{"compound": "Ga4Zn7La3", "space_group": "C2/m", "method": "r2SCAN", "lightness (L*)": 83, "CIELAB a* (+ red, − green)": -1, "CIELAB yellow-blue coordinate b*": 3, "C*": 3}
{"compound": "Ti5B2Sb", "space_group": "I4/mcm", "method": "r2SCAN", "average volume per atom [Å³/atom]": 15}